Calculated properties

gaseous Hf(NEt2)3, name: tris(diethylamido)hafnium | G0W0@ωB97X-D3(BJ)//ωB97X-D3(BJ) (remark: not checked against measurements) | ionization energy of occupied level 1, counted from the highest, degenerate levels grouped 5.3 eV | ionization energy of occupied level 2, counted from the highest, degenerate levels grouped 7.9 eV | ionization energy of occupied level 3, counted from the highest, degenerate levels grouped 8.1 eV | ionization energy of occupied level 4, counted from the highest, degenerate levels grouped 10.5 eV | ionization energy of occupied level 5, counted from the highest, degenerate levels grouped 10.7 eV | ionization energy of occupied level 6, counted from the highest, degenerate levels grouped 12.0 eV
gaseous GeHEt, name: ethylhydridogermanium | G0W0@ωB97X-D3(BJ)//ωB97X-D3(BJ) | ionization energy of occupied level 1, counted from the highest, degenerate levels grouped 8.7 eV | ionization energy of occupied level 2, counted from the highest, degenerate levels grouped 10.6 eV | ionization energy of occupied level 3, counted from the highest, degenerate levels grouped 12.7 eV | ionization energy of occupied level 4, counted from the highest, degenerate levels grouped 13.1 eV | ionization energy of occupied level 5, counted from the highest, degenerate levels grouped 14.5 eV | ionization energy of occupied level 6, counted from the highest, degenerate levels grouped 15.4 eV
gaseous SOF4, name: thionyl tetrafluoride | G0W0@ωB97X-D3(BJ)//ωB97X-D3(BJ) | ionization energy of occupied level 1, counted from the highest, degenerate levels grouped 13.6 eV | ionization energy of occupied level 2, counted from the highest, degenerate levels grouped 14.8 eV | ionization energy of occupied level 3, counted from the highest, degenerate levels grouped 15.8 eV | ionization energy of occupied level 4, counted from the highest, degenerate levels grouped 16.4 eV | ionization energy of occupied level 5, counted from the highest, degenerate levels grouped 16.9 eV | ionization energy of occupied level 6, counted from the highest, degenerate levels grouped 18.4 eV
gaseous CBrI3, name: bromotriiodomethane | G0W0@ωB97X-D3(BJ)//ωB97X-D3(BJ) | ionization energy of occupied level 1, counted from the highest, degenerate levels grouped 9.3 eV | ionization energy of occupied level 2, counted from the highest, degenerate levels grouped 9.6 eV | ionization energy of occupied level 3, counted from the highest, degenerate levels grouped 10.3 eV | ionization energy of occupied level 4, counted from the highest, degenerate levels grouped 10.4 eV | ionization energy of occupied level 5, counted from the highest, degenerate levels grouped 11.3 eV | ionization energy of occupied level 6, counted from the highest, degenerate levels grouped 14.0 eV
gaseous RuO, name: ruthenium monoxide | G0W0@ωB97X-D3(BJ)//ωB97X-D3(BJ) (remark: not checked against measurements) | ionization energy of occupied level 1, counted from the highest, degenerate levels grouped 7.9 eV | ionization energy of occupied level 2, counted from the highest, degenerate levels grouped 8.7 eV | ionization energy of occupied level 3, counted from the highest, degenerate levels grouped 8.9 eV | ionization energy of occupied level 4, counted from the highest, degenerate levels grouped 10.3 eV | ionization energy of occupied level 5, counted from the highest, degenerate levels grouped 11.1 eV | ionization energy of occupied level 6, counted from the highest, degenerate levels grouped 11.1 eV
gaseous SbOBr2, name: dibromooxoantimony | G0W0@ωB97X-D3(BJ)//ωB97X-D3(BJ) (remark: not checked against measurements) | ionization energy of occupied level 1, counted from the highest, degenerate levels grouped 10.4 eV | ionization energy of occupied level 2, counted from the highest, degenerate levels grouped 10.9 eV | ionization energy of occupied level 3, counted from the highest, degenerate levels grouped 11.0 eV | ionization energy of occupied level 4, counted from the highest, degenerate levels grouped 11.1 eV | ionization energy of occupied level 5, counted from the highest, degenerate levels grouped 11.4 eV | ionization energy of occupied level 6, counted from the highest, degenerate levels grouped 11.7 eV
gaseous AlMe3(SMe2), name: (dimethyl sulfide)trimethylaluminium | G0W0@ωB97X-D3(BJ)//ωB97X-D3(BJ) | ionization energy of occupied level 1, counted from the highest, degenerate levels grouped 9.3 eV
gaseous V(NEtMe)4, name: tetrakis(ethylmethylamido)vanadium | G0W0@ωB97X-D3(BJ)//ωB97X-D3(BJ) (remark: not checked against measurements) | ionization energy of occupied level 1, counted from the highest, degenerate levels grouped 7.2 eV | ionization energy of occupied level 2, counted from the highest, degenerate levels grouped 7.6 eV | ionization energy of occupied level 3, counted from the highest, degenerate levels grouped 7.8 eV | ionization energy of occupied level 4, counted from the highest, degenerate levels grouped 8.1 eV | ionization energy of occupied level 5, counted from the highest, degenerate levels grouped 8.9 eV | ionization energy of occupied level 6, counted from the highest, degenerate levels grouped 10.6 eV
gaseous ZrHF, name: fluorohydridozirconium | G0W0@ωB97X-D3(BJ)//ωB97X-D3(BJ) (remark: not checked against measurements) | ionization energy of occupied level 1, counted from the highest, degenerate levels grouped 7.1 eV | ionization energy of occupied level 2, counted from the highest, degenerate levels grouped 7.5 eV | ionization energy of occupied level 3, counted from the highest, degenerate levels grouped 10.4 eV | ionization energy of occupied level 4, counted from the highest, degenerate levels grouped 14.7 eV | ionization energy of occupied level 5, counted from the highest, degenerate levels grouped 15.1 eV | ionization energy of occupied level 6, counted from the highest, degenerate levels grouped 34.2 eV
gaseous Zr(SiH3)(NMe2)3, name: tris(dimethylamido)(silyl)zirconium | G0W0@ωB97X-D3(BJ)//ωB97X-D3(BJ) (remark: not checked against measurements) | ionization energy of occupied level 1, counted from the highest, degenerate levels grouped 8.1 eV | ionization energy of occupied level 2, counted from the highest, degenerate levels grouped 8.5 eV | ionization energy of occupied level 3, counted from the highest, degenerate levels grouped 8.6 eV | ionization energy of occupied level 4, counted from the highest, degenerate levels grouped 11.1 eV | ionization energy of occupied level 5, counted from the highest, degenerate levels grouped 11.2 eV | ionization energy of occupied level 6, counted from the highest, degenerate levels grouped 13.2 eV
gaseous SnF4(NMe3), name: tetrafluoro(trimethylamine)tin | G0W0@ωB97X-D3(BJ)//ωB97X-D3(BJ) | ionization energy of occupied level 1, counted from the highest, degenerate levels grouped 12.0 eV
gaseous Mo(EtCp)2H, name: bis(ethylcyclopentadienyl)hydridomolybdenum | G0W0@ωB97X-D3(BJ)//ωB97X-D3(BJ) (remark: not checked against measurements) | ionization energy of occupied level 1, counted from the highest, degenerate levels grouped 5.9 eV | ionization energy of occupied level 2, counted from the highest, degenerate levels grouped 6.3 eV | ionization energy of occupied level 3, counted from the highest, degenerate levels grouped 6.6 eV | ionization energy of occupied level 4, counted from the highest, degenerate levels grouped 8.6 eV | ionization energy of occupied level 5, counted from the highest, degenerate levels grouped 9.2 eV | ionization energy of occupied level 6, counted from the highest, degenerate levels grouped 9.4 eV
gaseous Ru(CO)(PH3), name: carbonyl(phosphine)ruthenium | G0W0@ωB97X-D3(BJ)//ωB97X-D3(BJ) (remark: not checked against measurements; a ground state's spin is unsure) | ionization energy of occupied level 1, counted from the highest, degenerate levels grouped 6.7 eV | ionization energy of occupied level 2, counted from the highest, degenerate levels grouped 7.2 eV | ionization energy of occupied level 3, counted from the highest, degenerate levels grouped 7.5 eV | ionization energy of occupied level 4, counted from the highest, degenerate levels grouped 7.7 eV | ionization energy of occupied level 5, counted from the highest, degenerate levels grouped 8.3 eV | ionization energy of occupied level 6, counted from the highest, degenerate levels grouped 8.4 eV
gaseous Rh(EtCp)(C2H4)2, name: (ethylcyclopentadienyl)bis(ethylene)rhodium | G0W0@ωB97X-D3(BJ)//ωB97X-D3(BJ) (remark: not checked against measurements) | ionization energy of occupied level 1, counted from the highest, degenerate levels grouped 7.2 eV | ionization energy of occupied level 2, counted from the highest, degenerate levels grouped 7.9 eV | ionization energy of occupied level 3, counted from the highest, degenerate levels grouped 8.4 eV | ionization energy of occupied level 4, counted from the highest, degenerate levels grouped 8.7 eV | ionization energy of occupied level 5, counted from the highest, degenerate levels grouped 8.9 eV | ionization energy of occupied level 6, counted from the highest, degenerate levels grouped 10.0 eV
gaseous Ta(NtBu)(NEtMe)2, name: (tert-butylimido)bis(ethylmethylamido)tantalum | G0W0@ωB97X-D3(BJ)//ωB97X-D3(BJ) (remark: not checked against measurements) | ionization energy of occupied level 1, counted from the highest, degenerate levels grouped 6.4 eV | ionization energy of occupied level 2, counted from the highest, degenerate levels grouped 8.0 eV | ionization energy of occupied level 3, counted from the highest, degenerate levels grouped 8.2 eV | ionization energy of occupied level 4, counted from the highest, degenerate levels grouped 8.8 eV | ionization energy of occupied level 5, counted from the highest, degenerate levels grouped 8.9 eV | ionization energy of occupied level 6, counted from the highest, degenerate levels grouped 11.1 eV
gaseous Ti(OMe), name: methoxotitanium | G0W0@ωB97X-D3(BJ)//ωB97X-D3(BJ) (remark: not checked against measurements; a ground state's spin is unsure) | ionization energy of occupied level 1, counted from the highest, degenerate levels grouped 6.5 eV | ionization energy of occupied level 2, counted from the highest, degenerate levels grouped 6.8 eV | ionization energy of occupied level 3, counted from the highest, degenerate levels grouped 10.2 eV | ionization energy of occupied level 4, counted from the highest, degenerate levels grouped 14.8 eV | ionization energy of occupied level 5, counted from the highest, degenerate levels grouped 14.9 eV | ionization energy of occupied level 6, counted from the highest, degenerate levels grouped 15.0 eV